DFT results

Task: estimate the PBEsol ΔSCF on r2SCAN+rVV10 geometries result for an F atom (bonded to Ge) of intact adsorbed GeF4 on adsorbate-free Cu (111) facet (at a coverage of 1.14/nm²) (remark: not checked against measurements; at best metastable, as a reacted form is lower).
Answer: F 1s core-electron binding energy shift (ΔCEBE) relative to F bound to Ge in an isolated GeF<sub>4</sub> molecule once the adsorbate-free substrate's work function is added -4.94 eV

Q: What does CCSD(T)//ωB97X-D3(BJ) give for the gas-phase dissociative electron attachment e⁻ + SiH3(NHtBu) → SiH2(NHtBu)⁻ + H (remark: not checked against measurements)?
A: The thermochemical reaction threshold ΔE(0 K) is 2.70 eV.

Q: What does RPBE//rev-vdW-DF2 give for the reaction Nb(CO)* → Nb* + CO* on Si-terminated NbSi2(10-12) (remark: this method puts whole depositions too far uphill; the surface itself rearranges)?
A: The reaction energy relative to isolated adsorbed species, without coadsorbate interactions is 0.24 eV.

Task: estimate the PBE0-D3(BJ)//ωB97X-D3(BJ) result for gaseous W(iPr)F5 (name: pentafluoro(isopropyl)tungsten) (remark: not checked against measurements; DFT may falsely share the charge between the ion's pieces).
Answer: adiabatic ionisation energy (cation relaxes to weakly associated fragments) 8.73 eV

Task: estimate the ωB97M-V//ωB97X-D3(BJ) result for the reactant complex of the gas-phase oxidative addition Ru(chd)(CO)2 + NH3 → RuH(NH2)(chd)(CO)2 (singlet; chd: 1,3-cyclohexadiene) (remark: not checked against measurements).
Answer: 298 K enthalpy referenced to the isolated reactants -97.6 kJ mol⁻¹

Task: estimate the transition-state theory on rev-vdW-DF2//r2SCAN+rVV10 result for the reaction Ru(tmm)(CO)3 → Ru(tmm)(CO)2* + CO* (Ru(tmm)(CO)3 = tricarbonyl(trimethylenemethane)ruthenium) at a full inhibitor layer of trimethoxy(propyl)silane (bound by Si(nPr)(OMe)3 → SiC6H15O3* + ½ H2; 1.8 per nm²), less one molecule per cell, on bare (111) face of platinum (1.67 nm² supercell, gas pressure 10 Pa) (remark: not checked against measurements; the product can fall back, so it assumes a further step that takes 1 s; with estimated vibrations).
Answer: base-10 logarithm of the per-site net rate in s⁻¹ at 150 °C, assuming no competing reactions -0.3, base-10 logarithm of the per-site net rate in s⁻¹ at 250 °C, assuming no competing reactions 0.0 and base-10 logarithm of the per-site net rate in s⁻¹ at 350 °C, assuming no competing reactions 0.3

Q: What does rev-vdW-DF2//r2SCAN+rVV10 give for the reaction Hf(NEtMe)4 → C12H31HfN4* + H* (by C-H scission, with the H going to the surface's N; Hf(NEtMe)4 = tetrakis(ethylmethylamido)hafnium) on clean (100)-oriented TiN surface (surface cell area 1.16 nm²) (remark: not checked against measurements)?
A: The energy of the adsorbed products relative to the separated reactants is -1.19 eV.

Task: estimate the B2GP-PLYP-D3(BJ)//ωB97X-D3(BJ) result for the gas-phase dissociative ionization e⁻ + C6H5Br → C6H4Br⁺ (SMILES Brc1[c]cccc1) + H + 2 e⁻ (parent molecule: bromobenzene) (remark: this method's mean absolute error is over its lab check's limit).
Answer: thermochemical reaction threshold ΔE(0 K) 13.32 eV

Task: estimate the r2SCAN meta-GGA result for Ti on Hf's site in HfO2 (Pca21) (net spin 0 μB at charge 0 and 1 μB at charge -1) (remark: such barriers missed their lab check, and real ones can be far lower).
Answer: E<sub>b</sub>,n (classical, CC diagram, q = 0 before capture) 0.15 eV, electron capture barrier from Marcus theory (initial charge state 0) 0.13 eV, classical barrier for hole capture at charge state -1 (configuration-coordinate diagram) 1.82 eV and nonradiative hole capture barrier in the Marcus approximation, charge state -1 before capture 1.45 eV

Task: estimate the HSE06 on r2SCAN geometries result for an O atom (bonded to 2 Ga; 3.14 Å from the defect) at an O vacancy holding one H (charge -1; as H on metal; the missing O was bonded to 3 Ga; nearest metals Ga at 1.5 Å, Ga at 1.7 Å, Ga at 1.9 Å, Ga at 3.3 Å and Ga at 3.5 Å) in a-Ga-Zn-O (cation ratio Ga:Zn = 5:1) (remark: such values missed their lab check; a learned potential made the glass; metals trap two of the electrons, and in HSE06 such forms are almost never as stable as charge +1; the sign means little, as η is near 1).
Answer: ¹⁷O quadrupolar coupling constant C_Q -5.29 MHz

Task: estimate the rev-vdW-DF2 result for RuF(ads) on O-precovered Ru(0001) with an O areal density of 3.9 × 10^14 cm⁻² (supercell area of 1.02 nm²) (remark: this method missed its lab check on clean surfaces).
Answer: formation energy, ΔE<sub>form</sub>, using solid Ru, HF gas and H<sub>2</sub> gas as references 0.94 eV and change in E<sub>ads</sub> with respect to the pristine surface (positive = less strongly bound) 0.69 eV

Task: estimate the r2SCAN+rVV10 result for the etch step H2O2(g) → H2O (near the surface, with no covalent bond to it) + O (on a further Si and a further H), with the surface's Si-H parted (the first reaction of H2O2 near the Si-Si back bond of (*Si)Si(OH)3; once the site has reacted with 2 H2O) on H-terminated Si(111) (one H per surface Si atom) (cell area 1.15 nm²).
Answer: scissile O–O bond length in the transition-state geometry 1.78 Å and ν<sub>imag</sub>(TS) (lower bound) 752 cm-1

Q: What does HSE06 on r2SCAN geometries give for an O atom (bonded to 3 In; to 3 In and 1 Zn without the defect; 3.31 Å from the defect) at an O vacancy holding one H (charge -1; as H on metal; the missing O was bonded to 1 In and 2 Zn; nearest metals Zn at 1.9 Å, Zn at 2.2 Å, In at 2.4 Å, In at 2.8 Å and Zn at 3.1 Å) in amorphous In-Ga-Zn oxide (In:Ga:Zn = 2:1:3) (remark: such values missed their lab check; a learned potential made the glass; it may ionize in a larger cell; metals trap two of the electrons, and in HSE06 such forms are almost never as stable as charge +1)?
A: The ¹⁷O quadrupolar coupling constant C_Q is 4.78 MHz.

Task: estimate the r2SCAN+rVV10 result for SiMe3Cl adsorbed on fluorinated rutile TiO2(110), with 5.2 terminal F and 5.2 bridging F per nm² (associative (non-dissociative) adsorption at 0.87 nm⁻²) (remark: the surface is metastable, as it has a lower form).
Answer: distortion energy of the surface on adsorption 0.01 eV, adsorbate distortion energy 0.00 eV, interaction energy of the strained adsorbate and surface in the distortion/interaction analysis -0.39 eV and E<sub>c</sub>^nl contribution to E<sub>ads</sub> -0.28 eV

Task: estimate the PBEsol on rescaled r2SCAN geometries result for a free-standing 3.06 nm thick (111) film of NiAl (Pm-3m) (37 atomic layers, both faces Al-terminated) (remark: this method missed its lab check on elements' work functions).
Answer: WF 4.35 eV

Task: estimate the r2SCAN+rVV10 result for polar orthorhombic (Pca21) ZrO<sub>2</sub> with Sr on 3.12% of the cation sites and compensating vacancies on 1.56% of the O sites (epitaxially strained to the (111) plane of the polar phase at -2% biaxial strain, in its own lowest-energy orientation, single Zr<sub>31</sub>SrO<sub>63</sub> SQS).
Answer: effective coordination number of Sr 6.3, average bond distance of Sr to its bonded neighbors 2.429 Å, effective coordination number of Zr 6.7, average bond distance of Zr to its bonded neighbors 2.130 Å, effective coordination number of O 3.4 and average bond distance of O to its bonded neighbors 2.131 Å

Task: estimate the ωB97X-D3(BJ) result for gaseous Ta(NtBu)(NEt2)3 (name: (tert-butylimido)tris(diethylamido)tantalum (TBTDET)).
Answer: Hirshfeld charge of the tantalum atom 0.66 e, Hirshfeld charge on the NtBu ligand -0.29 e, least positive Hirshfeld charge on one diethylamido ligand -0.13 e and most positive Hirshfeld charge on one diethylamido ligand -0.11 e

Q: What does optB88-vdW//rev-vdW-DF2 give for the reaction AlH2(Cp)* → AlH2* + (Cp)* on Al-terminated γ-TiAl(110) (remark: the same calculation in rev-vdW-DF2 missed its lab check; a bond is so stretched that an adsorbate may be little more than its pieces)?
A: The activation energy from the adsorbed reactant is 0.72 eV.

Task: estimate the B2GP-PLYP-D3(BJ)//ωB97X-D3(BJ) result for gas-phase dissociative attachment (e + CF<sub>3</sub>CH<sub>2</sub>CH<sub>3</sub> → CH<sub>3</sub>⁻ + CF<sub>3</sub>CH<sub>2</sub>) (parent molecule: 1,1,1-trifluoropropane) (remark: not checked against measurements).
Answer: thermochemical reaction threshold ΔE(0 K) 3.92 eV

Q: What does ωB97X-D3(BJ) give for gaseous InH2(PH3)⁻ (singlet, anion of: dihydrido(phosphine)indium)?
A: The minimum In–H distance between central atom and ligand is 1.882 Å, the max. central atom-ligand distance d(In-H) is 1.921 Å, the d(In–P) is 2.887 Å, the hydrogen–indium–hydrogen angle is 92 degrees, the smallest H–In–P bond angle is 62 degrees and the largest angle subtended at In by H and P is 83 degrees.

Q: What does ωB97M-V/SMD//B3LYP-D4 give for Si-O bond breaking on silicon (modeled by the cluster Si(SiH<sub>3</sub>)<sub>3</sub>-OH) by an aqueous H<sub>3</sub>PO<sub>4</sub> etchant (adduct-free direct pathway, 1 M etchant, 3 added explicit waters) (remark: this method missed its lab check)?
A: The electronic energy of the reactant complex relative to the isolated reactants is -45.8 kJ mol⁻¹, the electronic energy of the transition state relative to the separated reactants (Si-O forms, Si-O breaks and H transfer) is 0.9 kJ/mol and the ΔE<sub>elec</sub> of the product complex vs. separated reactants is -56.5 kJ mol⁻¹.

Task: estimate the r2SCAN meta-GGA result for V<sub>Ni</sub>–Zr<sub>Ni</sub> in MnP-type NiSi (most stable configuration on the diffusion path) (remark: a rival form or path lies close; not checked against measurements).
Answer: relaxation volume ΔV<sub>rel</sub> 7.3 Å³

Task: estimate the r2SCAN ΔSCF on r2SCAN+rVV10 geometries result for a surface W atom (bonded to 10 W, and to O and Mo of the adsorbate; 0.1 Å above the adsorbate-free surface's top heavy atom) beside the adsorbed product of the step MoO2Cl2 → MoOCl2* + O* on adsorbate-free W (110) facet (at a coverage of 0.88/nm²) (remark: its lab check passed, but had no case like this; the product may have lower forms).
Answer: W 4f7/2 XPS peak position on a Fermi-referenced binding-energy scale calibrated with one measured line 31.32 eV, ΔBE(W 4f7/2) vs. the substrate peak -0.07 eV, W 4f7/2 initial-state shift vs. the substrate line 0.03 eV and final-state (screening) contribution to the W 4f7/2 binding energy shift from the substrate line -0.10 eV

Task: estimate the r2SCAN meta-GGA result for an O atom (bonded to 2 Ga and 2 Zn; 3.66 Å from the defect) at interstitial H (charge +1; as a hydroxyl; nearest metals In at 2.4 Å, In at 2.6 Å, Ga at 2.6 Å, Ga at 2.6 Å and Zn at 2.7 Å) in In-Ga-Zn oxide (amorphous, 3:2:1 metal atomic ratio) (remark: not checked against measurements; a learned potential made the glass; without the cell's charged background, about 0.2 eV higher per unit of positive charge; with the core hole its sign may differ).
Answer: O 1s binding energy shift in the initial-state approximation, relative to the O mean in the pristine film 0.70 eV and initial-state O 1s core-level binding energy shift relative to the same atom in the defect-free structure 0.27 eV